Relaxed structures from a DFT study of B on C's site next to S on C's site in SiC (P63mc); 4H polytype, on the C site with 4 Si at 1.89 Å and the C site with 4 Si at 1.88 to 1.90 Å

They can include metastable forms, forms that only their symmetry keeps from distorting, and reference structures, such as a clean host or a free molecule. Many lattices were held, and may come from another functional. Learned potentials proposed many of the starting structures, and made any amorphous part.

A supercell with the defect (1 B, 78 C, 1 S and 80 Si atoms, charge +1), relaxed in r2SCAN:
160
Lattice="-6.1558 10.6622 0 7.6948 -2.6655 -10.0772 -12.3116 -5.3311 0" pbc="T T T"
Si -6.169 -5.299 -10.069
Si -3.059 -5.292 -10.07
Si -0.007 -5.33 -10.075
Si -7.671 -2.689 -10.071
Si -4.611 -2.664 -10.075
Si 4.609 -2.654 -10.064
Si -6.114 -0.004 -10.07
Si -1.568 2.63 -10.075
Si -7.687 2.678 -10.059
Si -4.62 2.664 -10.073
Si 1.541 2.655 -10.066
Si -3.122 5.324 -10.074
Si -4.615 -7.702 -9.992
Si -9 -0.13 -9.97
Si -0.236 5.196 -9.973
C -6.17 -5.304 -8.185
C -3.064 -5.3 -8.186
C -7.69 -2.667 -8.185
C -4.619 -2.662 -8.189
C -1.538 -2.653 -8.193
C 1.527 -2.665 -8.193
C 4.582 -2.666 -8.189
C -9.199 -0.031 -8.152
C -6.147 -0.002 -8.183
C -3.078 -0.003 -8.191
C 0.002 0.006 -8.194
C 3.078 0.002 -8.192
C -7.66 2.667 -8.182
C -4.607 2.663 -8.187
C -1.549 2.652 -8.19
C 1.542 2.666 -8.189
C -6.159 5.332 -8.189
C -3.09 5.326 -8.188
C -0.037 5.295 -8.155
B -10.772 2.667 -8.148
Si -6.158 -3.55 -7.552
Si -0.008 -3.554 -7.57
Si -3.075 -3.542 -7.566
Si -4.611 -0.892 -7.555
Si -1.538 -0.882 -7.57
Si 1.539 -0.887 -7.572
Si 4.618 -0.887 -7.557
Si -6.14 1.779 -7.552
Si -3.082 1.767 -7.556
Si -0.002 1.779 -7.567
Si 3.082 1.775 -7.557
Si -7.699 4.446 -7.554
Si -4.628 4.439 -7.556
Si -3.094 7.108 -7.568
Si -4.618 -6.178 -7.528
Si -7.665 -0.91 -7.524
Si -9.195 1.776 -7.536
Si -1.574 4.416 -7.53
Si 1.539 4.434 -7.548
Si -0.04 7.105 -7.54
C -7.694 -6.221 -5.662
C -9.235 -3.552 -5.663
C -6.16 -3.552 -5.658
C -3.089 -3.554 -5.674
C -10.773 -0.88 -5.662
C -4.617 -0.889 -5.662
C -1.54 -0.884 -5.675
C 1.54 -0.886 -5.677
C -6.152 1.776 -5.659
C -3.079 1.775 -5.662
C 0 1.793 -5.678
C -7.7 4.443 -5.658
C -4.622 4.442 -5.661
C -1.549 4.438 -5.652
C -6.16 7.108 -5.674
C -3.074 7.102 -5.677
C -7.688 -0.893 -5.645
C -12.33 1.766 -5.641
C -9.215 1.768 -5.638
C -10.776 4.465 -5.631
Si -1.558 -2.672 -5.087
Si 0.001 0.021 -5.088
Si -10.772 2.666 -5.056
Si -4.603 7.988 -5.089
Si -6.157 -5.326 -5.029
Si -10.77 -2.656 -5.046
Si -7.694 -2.669 -5.031
Si -4.623 -2.665 -5.042
Si -9.228 0.004 -5.029
Si -6.151 0.002 -5.033
Si -3.081 -0.001 -5.045
Si 3.083 0 -5.047
Si -7.691 2.664 -5.031
Si -4.618 2.664 -5.038
Si -1.543 2.666 -5.042
Si -9.238 5.334 -5.035
Si -6.161 5.329 -5.044
Si -3.083 5.33 -5.041
Si -0.005 5.333 -5.031
Si -1.539 7.994 -5.037
C -9.232 -5.332 -3.154
C -10.773 -2.658 -3.161
C -4.621 -2.668 -3.151
C -3.081 -0.002 -3.152
C 0 0.022 -3.19
C -10.773 2.664 -3.157
C -1.538 2.67 -3.159
C -3.076 5.333 -3.152
C -7.716 7.986 -3.189
C -4.596 7.987 -3.191
C -7.698 -2.668 -3.146
C -12.312 -0.003 -3.146
C -9.233 -0.001 -3.145
C -6.155 0 -3.147
C -13.852 2.665 -3.147
C -7.69 2.669 -3.144
C -4.616 2.666 -3.149
C -12.318 5.332 -3.142
C -9.235 5.333 -3.145
C -6.155 5.334 -3.146
Si -6.156 8.881 -2.818
Si -10.758 -4.426 -2.542
Si -7.693 -4.442 -2.514
Si -12.31 -1.775 -2.52
Si -9.232 -1.772 -2.519
Si -6.161 -1.777 -2.521
Si -3.092 -1.776 -2.534
Si -13.846 0.888 -2.52
Si -10.771 0.89 -2.521
Si -7.694 0.891 -2.519
Si -4.621 0.89 -2.519
Si -1.551 0.902 -2.54
Si -9.236 3.548 -2.525
Si -15.377 3.557 -2.531
Si -12.306 3.553 -2.524
Si -6.154 3.552 -2.518
Si -3.078 3.554 -2.525
Si -10.777 6.217 -2.52
Si -7.701 6.208 -2.531
Si -4.611 6.211 -2.533
C -10.741 -4.401 -0.656
C -1.567 0.925 -0.656
C -12.311 -1.774 -0.624
C -9.225 -1.761 -0.627
C -6.17 -1.774 -0.627
C -13.846 0.888 -0.624
C -10.772 0.887 -0.626
C -7.691 0.895 -0.627
C -4.618 0.888 -0.626
C -9.236 3.54 -0.629
C -15.356 3.558 -0.624
C -12.298 3.555 -0.627
C -6.153 3.558 -0.624
C -3.083 3.556 -0.631
C -13.851 6.22 -0.622
C -10.778 6.217 -0.625
C -7.712 6.191 -0.627
C -4.6 6.198 -0.629
C -9.268 8.885 -0.627
S -6.157 8.886 -0.646
Si -9.229 0.011 -0.002
Si -6.161 0.003 -0.002
Si -10.77 2.658 0
Si -7.692 2.665 -0.004
Si -4.618 2.665 0.001
